| crystal | space group | system | theory | result |
|---|---|---|---|---|
| Ag<sub>2</sub>CeBa<sub>2</sub>S<sub>5</sub> | C2/m, #12 | - | HSE06, with r2SCAN's spin-orbit correction | calculated band gap energy E<sub>g</sub> of the photodiode material 1.28 eV |
| SnHgAg<sub>2</sub>Te<sub>4</sub> | I-42m, #121 | - | DFT (r2SCAN) | calculated density 6.38 g/cc; energy relative to competing phases -9 meV atom⁻¹; cohesive energy (E<sub>coh</sub>) 2.50 eV/atom; density of states at the Fermi level 0.01 per eV per atom |
| BaK<sub>2</sub>O<sub>2</sub> | P-3m1, #164 | start: r²SCAN | G0W0@r2SCAN | min. E<sub>g</sub>^dir (G0W0, r2SCAN start) 4.58 eV; offset of the smallest direct gap above the band gap in G0W0 starting from r2SCAN 0.35 eV |
| ZrHfS<sub>2</sub> | R-3m, #166 | - | r2SCAN+rVV10 | magnetic moment per atom 0.0 μB/atom |
| SnIn<sub>2</sub>Fe<sub>8</sub> | C2/m, #12 | - | DFT (r2SCAN) | volume 14 Å3/atom |
| GaNiV<sub>2</sub> | F-43m, #216 | - | DFT (r2SCAN) | formation enthalpy -0.1 eV/atom |
| ErSCl | Pmmn, #59 | - | DFT (r2SCAN) | r2SCAN λ<sub>ep</sub> at 0.05 e⁻/atom doping 1.07; r2SCAN logarithmically averaged phonon energy ħω_log with 0.05 added electrons per atom 10.0 meV; r2SCAN-based critical temperature for superconductivity in anisotropic theory under n-type doping of 0.05 electrons per atom 10.8 K; superconducting critical temperature T<sub>c</sub> with 0.05 added electrons per atom in r2SCAN 8.8 K |
| SrNiTeO6 | P312 | - | r2SCAN+rVV10 with the gap of HSE06, with independent particles | Im(ñ) of the film at 365 nm 0.14; film RI at 365 nm 2.75 |